CH3_ads → CH2_ads + H_ads on silicon-terminated TaSi2(10-12)
functional: harmonic transition-state theory on optB88-vdW//rev-vdW-DF2
remark: the same calculation in rev-vdW-DF2 missed its lab check on barriers
log10 of the forward rate constant in s⁻¹ (200 °C): 5.8
log10 of the forward rate constant in s⁻¹ (300 °C): 7.1
log10 of the forward rate constant in s⁻¹ (400 °C): 8.0

HCN* ⟶ CH* + N* at the Al-terminated (110) facet of γ-phase TiAl
functional: harmonic transition-state theory on r²SCAN+rVV10//rev-vdW-DF2
remark: the same calculation in rev-vdW-DF2 missed its lab check on barriers; the slab's lower magnetic state isn't used
log10 of the forward rate constant in s⁻¹ (200 °C): 7.1
log10 of the forward rate constant in s⁻¹ (300 °C): 8.2
log10 of the forward rate constant in s⁻¹ (400 °C): 9.0
log10 of the backward rate constant in s⁻¹ (300 °C, per site at unit coverages): -5.2
log10 of the reaction probability per collision from the gas (300 °C): 0.0

the reaction BH2N(C(CH3)(NCH3))(CH3)* → BHN(C(CH3)(NCH3))(CH3)* + H* on Cu(111)
functional: harmonic transition-state theory on rev-vdW-DF2
remark: this method missed its lab check on barriers
log10 of the forward rate constant in s⁻¹ (200 °C): 6.6
log10 of the forward rate constant in s⁻¹ (300 °C): 7.8
log10 of the forward rate constant in s⁻¹ (400 °C): 8.6
log10 of the backward rate constant in s⁻¹ (300 °C, per site at unit coverages): 11.0
log10 of the reaction probability per collision from the gas (300 °C): -1.4

the reaction CH2CHCHC* → CHCHCHC* + H* on Al-terminated θ-CuAl2(001)
functional: harmonic transition-state theory on RPBE//rev-vdW-DF2
log10 of the forward rate constant in s⁻¹ (200 °C): -0.1
log10 of the forward rate constant in s⁻¹ (300 °C): 2.2
log10 of the forward rate constant in s⁻¹ (400 °C): 3.9
log10 of the backward rate constant in s⁻¹ (300 °C, per site at unit coverages): 8.4

reaction Ni(dmap)* → Ni(CH3N(CH3)CH2C(CH3)O)* + H* on Ni(111), dmap: 1-dimethylamino-2-propoxide
functional: harmonic transition-state theory on r²SCAN+rVV10//rev-vdW-DF2
remark: the same calculation in rev-vdW-DF2 missed its lab check on barriers
log10 of the forward rate constant in s⁻¹ (200 °C): 4.4
log10 of the forward rate constant in s⁻¹ (300 °C): 6.0
log10 of the forward rate constant in s⁻¹ (400 °C): 7.2
log10 of the backward rate constant in s⁻¹ (300 °C, per site at unit coverages): 6.7

the reaction CH2CHC* → CHCHC* + H* on Rh(111)
functional: harmonic transition-state theory on RPBE//rev-vdW-DF2
log10 of the forward rate constant in s⁻¹ (200 °C): 7.0
log10 of the forward rate constant in s⁻¹ (300 °C): 8.1
log10 of the forward rate constant in s⁻¹ (400 °C): 8.9
log10 of the backward rate constant in s⁻¹ (300 °C, per site at unit coverages): 8.4

SiH3N(CH3)2* → N(CH3)2* + SiH3* on Ru/Si-terminated RuSi(110) with the CsCl structure
functional: harmonic transition-state theory on optB88-vdW//rev-vdW-DF2
remark: the same calculation in rev-vdW-DF2 missed its lab check on barriers; the saddle has no imaginary mode on a rigid slab; it probably has a faster way to split
log10 of the forward rate constant in s⁻¹ (200 °C): 2.9
log10 of the forward rate constant in s⁻¹ (300 °C): 4.8
log10 of the forward rate constant in s⁻¹ (400 °C): 6.0
log10 of the backward rate constant in s⁻¹ (300 °C, per site at unit coverages): 8.8
log10 of the reaction probability per collision from the gas (300 °C): 0.0

decomposition of surface-bound Al(C2H5)I to surface-bound AlI and C2H5 on aluminum-terminated Al3Ti(110)
functional: harmonic transition-state theory on RPBE//rev-vdW-DF2
log10 of the forward rate constant in s⁻¹ (200 °C): 7.0
log10 of the forward rate constant in s⁻¹ (300 °C): 7.9
log10 of the forward rate constant in s⁻¹ (400 °C): 8.6
log10 of the backward rate constant in s⁻¹ (300 °C, per site at unit coverages): 10.9

the reaction Ru(Cp)* → Ru(cyclo[CCHCHCHCH])* + H* on Ru(10-11)
functional: harmonic transition-state theory on r²SCAN+rVV10//rev-vdW-DF2
remark: the same calculation in rev-vdW-DF2 missed its lab check on barriers
log10 of the forward rate constant in s⁻¹ (200 °C): 3.8
log10 of the forward rate constant in s⁻¹ (300 °C): 5.3
log10 of the forward rate constant in s⁻¹ (400 °C): 6.4
log10 of the backward rate constant in s⁻¹ (300 °C, per site at unit coverages): 2.6

surface reaction CCCH2CH(O)O_ads → CCCHCH(O)O_ads + H_ads on single-crystal W(110)
functional: harmonic transition-state theory on r²SCAN+rVV10//rev-vdW-DF2
remark: the same calculation in rev-vdW-DF2 missed its lab check on barriers
log10 of the forward rate constant in s⁻¹ (200 °C): 4.5
log10 of the forward rate constant in s⁻¹ (300 °C): 6.0
log10 of the forward rate constant in s⁻¹ (400 °C): 7.1
log10 of the backward rate constant in s⁻¹ (300 °C, per site at unit coverages): 4.8

reaction TaCp(CO)2* → TaCp(CO)* + CO* on Al-terminated Al3Ta(110)
functional: harmonic transition-state theory on r²SCAN+rVV10//rev-vdW-DF2
remark: the same calculation in rev-vdW-DF2 missed its lab check on barriers
log10 of the forward rate constant in s⁻¹ (200 °C): 6.9
log10 of the forward rate constant in s⁻¹ (300 °C): 8.0
log10 of the forward rate constant in s⁻¹ (400 °C): 8.7
log10 of the backward rate constant in s⁻¹ (300 °C, per site at unit coverages): 9.4

reaction Mo(cyclo[CCHCHCHCH])* → Mo* + cyclo[CCHCHCHCH]* on Si-terminated tetragonal MoSi2(112)
functional: harmonic transition-state theory on optB88-vdW//rev-vdW-DF2
remark: the same calculation in rev-vdW-DF2 missed its lab check on barriers
log10 of the forward rate constant in s⁻¹ (200 °C): -16.5
log10 of the forward rate constant in s⁻¹ (300 °C): -11.1
log10 of the forward rate constant in s⁻¹ (400 °C): -7.3
log10 of the backward rate constant in s⁻¹ (300 °C, per site at unit coverages): 6.3

the reaction BHOC(CH3)(CHC(CH3)(O))* → acac* + BH* on Mo(321), acac: acetylacetonate
functional: harmonic transition-state theory on RPBE//rev-vdW-DF2
log10 of the forward rate constant in s⁻¹ (200 °C): 8.4
log10 of the forward rate constant in s⁻¹ (300 °C): 9.2
log10 of the forward rate constant in s⁻¹ (400 °C): 9.8
log10 of the backward rate constant in s⁻¹ (300 °C, per site at unit coverages): 7.3

SiI2OC(CH3)(CHC(CH3)(O))(ads) → SiIOC(CH3)(CHC(CH3)(O))(ads) + I(ads) on NiSi(111) (Ni/Si-terminated)
functional: harmonic transition-state theory on r²SCAN+rVV10//rev-vdW-DF2
remark: the same calculation in rev-vdW-DF2 missed its lab check on barriers; no saddle was found on the path
log10 of the forward rate constant in s⁻¹ (200 °C): 10.4
log10 of the forward rate constant in s⁻¹ (300 °C): 11.1
log10 of the forward rate constant in s⁻¹ (400 °C): 11.6
log10 of the backward rate constant in s⁻¹ (300 °C, per site at unit coverages): 6.2

the reaction HCOO* → HCO* + O* on Ir(211)
functional: harmonic transition-state theory on rev-vdW-DF2
remark: this method missed its lab check on barriers
log10 of the forward rate constant in s⁻¹ (200 °C): -1.5
log10 of the forward rate constant in s⁻¹ (300 °C): 0.9
log10 of the forward rate constant in s⁻¹ (400 °C): 2.6
log10 of the backward rate constant in s⁻¹ (300 °C, per site at unit coverages): 0.6

AlBr2Cl* → AlBr2* + Cl* on Al/Sc-terminated Al3Sc(111)
functional: harmonic transition-state theory on r²SCAN+rVV10//rev-vdW-DF2
remark: the same calculation in rev-vdW-DF2 missed its lab check on barriers
log10 of the forward rate constant in s⁻¹ (200 °C): 9.8
log10 of the forward rate constant in s⁻¹ (300 °C): 10.3
log10 of the forward rate constant in s⁻¹ (400 °C): 10.6
log10 of the backward rate constant in s⁻¹ (300 °C, per site at unit coverages): 9.1
log10 of the reaction probability per collision from the gas (300 °C): 0.0

the reaction CH2N* → HCN* + H* on Si-terminated CoSi2(111)
functional: harmonic transition-state theory on optB88-vdW//rev-vdW-DF2
remark: the same calculation in rev-vdW-DF2 missed its lab check on barriers
log10 of the forward rate constant in s⁻¹ (200 °C): 0.7
log10 of the forward rate constant in s⁻¹ (300 °C): 2.8
log10 of the forward rate constant in s⁻¹ (400 °C): 4.3
log10 of the backward rate constant in s⁻¹ (300 °C, per site at unit coverages): 4.6

cyclo[CH(SiI)CHCHCHCH](a) → cyclo[CH(Si)CHCHCHCH](a) + I(a) step on a NbSi2(10-12) slab with Si termination
functional: harmonic transition-state theory on r²SCAN+rVV10//rev-vdW-DF2
remark: the same calculation in rev-vdW-DF2 missed its lab check on barriers
log10 of the forward rate constant in s⁻¹ (200 °C): 8.9
log10 of the forward rate constant in s⁻¹ (300 °C): 10.0
log10 of the forward rate constant in s⁻¹ (400 °C): 10.7
log10 of the backward rate constant in s⁻¹ (300 °C, per site at unit coverages): 2.7

decomposition of surface-bound CH2CN(CH2)CH2 to surface-bound CH2CNCH2 and CH2 on silicon-terminated NiSi2(111)
functional: harmonic transition-state theory on optB88-vdW//rev-vdW-DF2
remark: the same calculation in rev-vdW-DF2 missed its lab check on barriers
log10 of the forward rate constant in s⁻¹ (200 °C): -3.0
log10 of the forward rate constant in s⁻¹ (300 °C): -0.1
log10 of the forward rate constant in s⁻¹ (400 °C): 1.9
log10 of the backward rate constant in s⁻¹ (300 °C, per site at unit coverages): 4.5

the reaction Mo((CH3)3CN)2(N(CH3)2)2(NH2)* + H* → Mo((CH3)3CN)2(N(CH3)2)(NH2)* + HN(CH3)2* on Mo/N-terminated β-Mo2N(001)
functional: harmonic transition-state theory on r²SCAN+rVV10//rev-vdW-DF2
remark: the same calculation in rev-vdW-DF2 missed its lab check on barriers
log10 of the forward rate constant in s⁻¹ (200 °C, per site at unit coverages): -1.2
log10 of the forward rate constant in s⁻¹ (300 °C, per site at unit coverages): 1.4
log10 of the forward rate constant in s⁻¹ (400 °C, per site at unit coverages): 3.2
log10 of the backward rate constant in s⁻¹ (300 °C, per site at unit coverages): -13.7

surface reaction Ni(CH3N(CH2)CH2CH2N(CH3)CH3)Cl2(ads) → NiCl2(ads) + CH3N(CH2)CH2CH2N(CH3)CH3(ads) on NiAl(110) with mixed Al/Ni termination
functional: harmonic transition-state theory on rev-vdW-DF2
remark: this method missed its lab check on barriers; the barrier may be far too high, as the path may not begin at the reactant's lowest pose
log10 of the forward rate constant in s⁻¹ (200 °C): 5.0
log10 of the forward rate constant in s⁻¹ (300 °C): 6.3
log10 of the forward rate constant in s⁻¹ (400 °C): 7.1
log10 of the backward rate constant in s⁻¹ (300 °C, per site at unit coverages): 4.7

decomposition of adsorbed SiIN(C(CH3)(NCH3))(CH3) to adsorbed SiN(C(CH3)(NCH3))(CH3) and adsorbed I over Ni-terminated δ-Ni2Si(100) (indexed with b < a < c)
functional: harmonic transition-state theory on optB88-vdW//rev-vdW-DF2
remark: the same calculation in rev-vdW-DF2 missed its lab check on barriers; an adsorbate has partly split
log10 of the forward rate constant in s⁻¹ (200 °C): 11.7
log10 of the forward rate constant in s⁻¹ (300 °C): 11.8
log10 of the forward rate constant in s⁻¹ (400 °C): 11.9

reaction RuO(OH)* + H* → RuO* + H2O* on Al-terminated RuAl(100)
functional: harmonic transition-state theory on RPBE//rev-vdW-DF2
remark: a lower path, on which other bonds change too, may exist; only an estimate, as no saddle converged
log10 of the forward rate constant in s⁻¹ (200 °C, per site at unit coverages): -0.1
log10 of the forward rate constant in s⁻¹ (300 °C, per site at unit coverages): 2.2
log10 of the forward rate constant in s⁻¹ (400 °C, per site at unit coverages): 3.8

the reaction HCO* → CO* + H* on Co(0001)
functional: harmonic transition-state theory on RPBE//rev-vdW-DF2
remark: the saddle is mainly another motion than the bond's breaking
log10 of the forward rate constant in s⁻¹ (200 °C): 12.0
log10 of the forward rate constant in s⁻¹ (300 °C): 12.3
log10 of the forward rate constant in s⁻¹ (400 °C): 12.5
log10 of the backward rate constant in s⁻¹ (300 °C, per site at unit coverages): 0.3

Ti(CH3)(NH)Cl3* + H* → Ti(NH)Cl3* + CH4* step on the (100) surface of TiN with mixed N/Ti termination
functional: harmonic transition-state theory on RPBE//rev-vdW-DF2
log10 of the forward rate constant in s⁻¹ (200 °C, per site at unit coverages): 0.0
log10 of the forward rate constant in s⁻¹ (300 °C, per site at unit coverages): 2.1
log10 of the forward rate constant in s⁻¹ (400 °C, per site at unit coverages): 3.5
log10 of the backward rate constant in s⁻¹ (300 °C, per site at unit coverages): -11.5

I loss from TaI2* to give TaI* and I* on the N-terminated (10-11) facet of epsilon-TaN
functional: harmonic transition-state theory on r²SCAN+rVV10//rev-vdW-DF2
remark: the same calculation in rev-vdW-DF2 missed its lab check on barriers
log10 of the forward rate constant in s⁻¹ (200 °C): 11.4
log10 of the forward rate constant in s⁻¹ (300 °C): 11.6
log10 of the forward rate constant in s⁻¹ (400 °C): 11.8
log10 of the backward rate constant in s⁻¹ (300 °C, per site at unit coverages): 9.5

dissociation of Mo(CH3C(CH2)(CH3)N)* into Mo* and CH3C(CH2)(CH3)N* on Si-terminated Mo3Si(110)
functional: harmonic transition-state theory on r²SCAN+rVV10//rev-vdW-DF2
remark: the same calculation in rev-vdW-DF2 missed its lab check on barriers; the saddle has no imaginary mode on a rigid slab; an earlier saddle may be higher
log10 of the forward rate constant in s⁻¹ (200 °C): 2.7
log10 of the forward rate constant in s⁻¹ (300 °C): 4.5
log10 of the forward rate constant in s⁻¹ (400 °C): 5.8
log10 of the backward rate constant in s⁻¹ (300 °C, per site at unit coverages): 6.8

the reaction SiI2* → SiI* + I* on Si-terminated MnP-type RhSi(011) (axes b < a < c)
functional: harmonic transition-state theory on optB88-vdW//rev-vdW-DF2
remark: the same calculation in rev-vdW-DF2 missed its lab check on barriers
log10 of the forward rate constant in s⁻¹ (200 °C): 9.0
log10 of the forward rate constant in s⁻¹ (300 °C): 9.6
log10 of the forward rate constant in s⁻¹ (400 °C): 10.0
log10 of the backward rate constant in s⁻¹ (300 °C, per site at unit coverages): 10.0
log10 of the reaction probability per collision from the gas (300 °C): 0.0

CoH(PF2)(PF3)(ads) → CoH(PF2)(ads) + PF3(ads) on mixed-terminated (Al/Co) CoAl(110)
functional: harmonic transition-state theory on optB88-vdW//rev-vdW-DF2
remark: the same calculation in rev-vdW-DF2 missed its lab check on barriers; an earlier saddle may be higher
log10 of the forward rate constant in s⁻¹ (200 °C): 5.0
log10 of the forward rate constant in s⁻¹ (300 °C): 6.3
log10 of the forward rate constant in s⁻¹ (400 °C): 7.2
log10 of the backward rate constant in s⁻¹ (300 °C, per site at unit coverages): 6.0

the reaction NH3* + I* → NH2* + HI* on Hf/N-terminated HfN(100)
functional: harmonic transition-state theory on r²SCAN+rVV10//rev-vdW-DF2
remark: the same calculation in rev-vdW-DF2 missed its lab check on barriers; the program warned about an electronic state; a lower path, on which other bonds change too, may exist; freeing the products takes more than this barrier; a lower minimum lies just before the saddle; probably too high; only an estimate, as no saddle converged; a reactant or product has no intact minimum
log10 of the forward rate constant in s⁻¹ (200 °C, per site at unit coverages): -8.2
log10 of the forward rate constant in s⁻¹ (300 °C, per site at unit coverages): -4.5
log10 of the forward rate constant in s⁻¹ (400 °C, per site at unit coverages): -1.9

the reaction Co(CH2CHCH2)(CO)* → Co(CH2CHCH2)* + CO* on Co/Si-terminated CoSi(100)
functional: harmonic transition-state theory on r²SCAN+rVV10//rev-vdW-DF2
remark: the same calculation in rev-vdW-DF2 missed its lab check on barriers; the slab's lower magnetic state isn't used
log10 of the forward rate constant in s⁻¹ (200 °C): 9.8
log10 of the forward rate constant in s⁻¹ (300 °C): 10.5
log10 of the forward rate constant in s⁻¹ (400 °C): 11.0
log10 of the backward rate constant in s⁻¹ (300 °C, per site at unit coverages): 7.9